DFT results

With PET-OMat-S (machine-learned potential), we obtain for ordered Hf$_{0.5}$Ti$_{0.5}$N [No. 160] an energy of formation of -1.49 eV/atom.
Calculations on NbTi$_{3}$N$_{4}$ (niobium titanium nitride) [No. 65] with DFT (PBE) yield an energy of formation of -1.77 eV/atom.
Calculations on ZrRuCoSi$_{2}$ (zirconium ruthenium cobalt silicide) [No. 119] with r2SCAN meta-GGA yield an energy of formation of -0.78 eV/atom.
With TPSS, we obtain for BAl$_{2}$AsSb$_{2}$ [No. 119] (remark: doubtful: it includes the strain energy of another functional's geometry) an energy of formation of 0.05 eV/atom.
With DFT (PBEsol), we obtain for HfTiGe2Si2 [F222] an energy of formation of -0.55 eV/atom.
With PET-MAD-S 1.6 (machine-learned potential), we obtain for the Au-Ag-Sn compound AuAg$_{2}$Sn [No. 164] an energy of formation of 0.09 eV/atom.
Calculations on the Mg-Ag-Bi compound MgAgBi [No. 216] with DFT (PBEsol) yield an energy of formation of -0.15 eV/atom.
With r2SCAN meta-GGA, we obtain for D022 Pd$_{3}$Nb [No. 139] an energy of formation of -0.45 eV/atom.
With DFT (PBEsol), we obtain for the Pt-Ga compound Pt$_{2}$Ga$_{3}$ [No. 164] an energy of formation of -0.61 eV/atom.
With DFT-LDA, we obtain for TaVN$_{2}$ (tantalum vanadium nitride) [No. 187] an energy of formation of -1.54 eV/atom.
With MACE-MPA-0 (machine-learned potential), we obtain for the Ti-Li-Al compound TiLi$_{2}$Al [No. 225] an energy of formation of 0.09 eV/atom.
With DFT (PBE), we obtain for VCoSi (vanadium cobalt silicide) [No. 216] (remark: doubtful: it includes the strain energy of another functional's geometry) an energy of formation of -0.52 eV/atom.